Computed values

* YMgAg4Al2 in R-3m: DFT (r2SCAN) field gradient Vzz (Y) -2.12 ×10²¹ V/m², field gradient's asymmetry (Y) 0.00, field gradient Vzz (Mg) 0.19 ×10²¹ V/m², field gradient's asymmetry (Mg) 0.00, quadrupole coupling size (Mg) 0.930 MHz, highest NQR line (Mg) 0.279 MHz
* potassium barium manganese oxide (KBaMnO₄) in Pnma, no. 62: r²SCAN+U electrons per atom (filled shells, O 2p) 5.0, band centre from the valence band top (filled shells, O 2p) -2.96 eV
* Sc-Hf compound ScHf in Pmmn, no. 59: DFT (r2SCAN) states at the Fermi level 1.36 per eV per atom
* potassium nickel palladium oxide (K₃NiPd₃O₈) in C2/m, no. 12: r²SCAN+U nearest neighbours (Pd–O) 2.02 Å, nearest neighbours (Ni–O) 2.08 Å, nearest neighbours (K–O) 2.55 Å
* hafnium rhodium germanide (HfRh₆Ge₄) in P6̄m2, no. 187: DFT (r2SCAN) electrons per atom (filled shells, Hf 5d) 2.7, band centre from the Fermi level (filled shells, Hf 5d) -2.92 eV, electrons per atom (filled shells, Rh 4d) 8.4, band centre from the Fermi level (filled shells, Rh 4d) -2.87 eV, electrons per atom (filled shells, Ge 4s) 1.3, band centre from the Fermi level (filled shells, Ge 4s) -9.69 eV
* Tl₂ZrI₄Cl₂ in C2/m, no. 12: r²SCAN+rVV10 shifted to the HSE06 gap refractive index at 589 nm (at 29° from a) 2.40, refractive index at 589 nm (along b) 2.54, refractive index at 589 nm (at 11° from c) 2.56
* Nb-Zn compound Nb₈Zn in I4/mmm, no. 139: DFT (r2SCAN) shear modulus 23.4 GPa, Young's modulus 67.2 GPa, Poisson ratio 0.43, density 8.46 g/cm³, hydrostatic bulk modulus 170 GPa, universal anisotropy index 3.9
* terbium gold fluoride (Tb₂Au₅F₂₁) in P1̄, no. 2: DFT (r2SCAN) (remark: 4f levels left out) energy above hull 0.0 meV/atom, density 6.71 g/cm³, formation energy with spin-orbit coupling -2.148 eV/atom
* thulium protactinium sulfide (TmPaS₄) in P2/m, no. 10: hybrid DFT (HSE06) (remark: 4f levels left out) computed band gap 2.4 eV
* cubic Laves phase ZrNi₂: DFT (r2SCAN) wavelength (dip in reflectance) 470 nm, reflectance (dip in reflectance) 51 %
* Ba2SrSc2O6 in I4/mmm: DFT (r2SCAN) quadrupole coupling size (Sr) 24.5 MHz, highest NQR line (Sr) 4.08 MHz, field gradient Vzz (Sc) 5.87 ×10²¹ V/m², field gradient's asymmetry (Sc) 0.00, quadrupole coupling size (Sc) 31.2 MHz, highest NQR line (Sc) 6.69 MHz
* Hf-Cu-Be compound Hf₂Cu₂Be₁₅ in R3̄m, no. 166: DFT (r2SCAN) absorption of a small sphere in water (400 to 700 nm) 18 μm²/μm³, absorption of a small sphere in water (700 to 1350 nm) 5.5 μm²/μm³